We ran r²SCAN on intermetallic Mn3Rh (#71) and found that its electrons per atom (filled shells, Mn 3d) is 5.5, its band centre from the Fermi level (filled shells, Mn 3d) is -3.46 eV, its electrons per atom (filled shells, Rh 4d) is 8.5 and its band centre from the Fermi level (filled shells, Rh 4d) is -2.90 eV.

We ran r²SCAN+rVV10 on C10H8O8Zn (#15) and found that its electrons per atom (filled shells, O 2p) is 4.7 and its band centre from the valence band top (filled shells, O 2p) is -5.04 eV.

We ran r²SCAN on intermetallic Zr3Mn2 (#15) and found that its electrons per atom (filled shells, Zr 4d) is 3.2, its band centre from the Fermi level (filled shells, Zr 4d) is -1.65 eV, its electrons per atom (filled shells, Mn 3d) is 5.6 and its band centre from the Fermi level (filled shells, Mn 3d) is -2.80 eV.

When intermetallic AgAu4 (#71) is calculated with r²SCAN, the electrons per atom (filled shells, Ag 4d) is 9.9, the band centre from the Fermi level (filled shells, Ag 4d) is -4.62 eV, the electrons per atom (filled shells, Au 5d) is 9.8 and the band centre from the Fermi level (filled shells, Au 5d) is -4.28 eV.

We ran r²SCAN+rVV10 on LaRbS4Si (#62) and found that its electrons per atom (filled shells, S 3p) is 4.8 and its band centre from the valence band top (filled shells, S 3p) is -1.80 eV.

We ran r²SCAN on BaPdGa4 (Pmma) and found that its electrons per atom (filled shells, Ba 5p) is 5.9, its band centre from the Fermi level (filled shells, Ba 5p) is -13.90 eV, its electrons per atom (filled shells, Pd 4d) is 9.2, its band centre from the Fermi level (filled shells, Pd 4d) is -4.14 eV, its electrons per atom (filled shells, Ga 4s) is 1.2 and its band centre from the Fermi level (filled shells, Ga 4s) is -6.00 eV.

When InMg2N4Sb (#31) is calculated with r²SCAN, the electrons per atom (filled shells, Sb 5p) is 1.4, the band centre from the valence band top (filled shells, Sb 5p) is -3.53 eV, the electrons per atom (filled shells, N 2p) is 4.5 and the band centre from the valence band top (filled shells, N 2p) is -1.86 eV.

We ran r²SCAN on intermetallic Ti6SnBi (#38) and found that its electrons per atom (filled shells, Ti 3d) is 3.0, its band centre from the Fermi level (filled shells, Ti 3d) is -1.32 eV, its electrons per atom (filled shells, Sn 5s) is 1.4, its band centre from the Fermi level (filled shells, Sn 5s) is -8.40 eV, its electrons per atom (filled shells, Sn 5p) is 3.3 and its band centre from the Fermi level (filled shells, Sn 5p) is -3.15 eV.

We ran r²SCAN on intermetallic CoSn (#194) and found that its electrons per atom (filled shells, Co 3d) is 7.9, its band centre from the Fermi level (filled shells, Co 3d) is -2.13 eV, its electrons per atom (filled shells, Sn 5s) is 1.5, its band centre from the Fermi level (filled shells, Sn 5s) is -7.43 eV, its electrons per atom (filled shells, Sn 5p) is 2.7 and its band centre from the Fermi level (filled shells, Sn 5p) is -3.28 eV.

We ran r²SCAN on intermetallic IrPdIn2 (#225) and found that its electrons per atom (filled shells, In 5p) is 2.0 and its band centre from the Fermi level (filled shells, In 5p) is -4.39 eV.

When intermetallic Ni2Pt5Cu2 (#12) is calculated with r²SCAN, the electrons per atom (filled shells, Ni 3d) is 8.7, the band centre from the Fermi level (filled shells, Ni 3d) is -2.06 eV, the electrons per atom (filled shells, Pt 5d) is 9.0, the band centre from the Fermi level (filled shells, Pt 5d) is -3.50 eV, the electrons per atom (filled shells, Cu 3d) is 9.7 and the band centre from the Fermi level (filled shells, Cu 3d) is -2.52 eV.

When intermetallic Ba2IrIn6 (#164) is calculated with r²SCAN, the electrons per atom (filled shells, Ba 5p) is 5.9, the band centre from the Fermi level (filled shells, Ba 5p) is -13.79 eV, the electrons per atom (filled shells, Ir 5d) is 8.2, the band centre from the Fermi level (filled shells, Ir 5d) is -2.29 eV, the electrons per atom (filled shells, In 5s) is 1.3 and the band centre from the Fermi level (filled shells, In 5s) is -5.20 eV.

We ran r²SCAN on intermetallic Sc3RuPt2Ga3 (#189) and found that its electrons per atom (filled shells, Sc 3d) is 1.8, its band centre from the Fermi level (filled shells, Sc 3d) is -2.47 eV, its electrons per atom (filled shells, Ru 4d) is 7.5, its band centre from the Fermi level (filled shells, Ru 4d) is -2.17 eV, its electrons per atom (filled shells, Pt 5d) is 9.0 and its band centre from the Fermi level (filled shells, Pt 5d) is -3.79 eV.

When Sr2ScGeS5 (Cmc21) is calculated with r²SCAN, the electrons per atom (filled shells, Sc 3d) is 1.6, the electrons per atom (filled shells, Ge 4s) is 1.5, the band centre from the Fermi level (filled shells, Ge 4s) is -9.67 eV, the electrons per atom (filled shells, Ge 4p) is 2.1, the electrons per atom (filled shells, S 3p) is 5.0 and the band centre from the Fermi level (filled shells, S 3p) is -4.01 eV.

When Ta2Nb3Ru (Cmmm) is calculated with r²SCAN, the electrons per atom (filled shells, Ta 5d) is 4.0, the band centre from the Fermi level (filled shells, Ta 5d) is -1.80 eV, the electrons per atom (filled shells, Nb 4d) is 4.2, the band centre from the Fermi level (filled shells, Nb 4d) is -2.11 eV, the electrons per atom (filled shells, Ru 4d) is 7.2 and the band centre from the Fermi level (filled shells, Ru 4d) is -2.81 eV.

We ran r²SCAN on Heusler Pd2SnTi (#225) and found that its electrons per atom (filled shells, Pd 4d) is 9.3, its band centre from the Fermi level (filled shells, Pd 4d) is -3.71 eV, its electrons per atom (filled shells, Ti 3d) is 2.8, its band centre from the Fermi level (filled shells, Ti 3d) is -2.15 eV, its electrons per atom (filled shells, Sn 5s) is 1.3 and its band centre from the Fermi level (filled shells, Sn 5s) is -8.54 eV.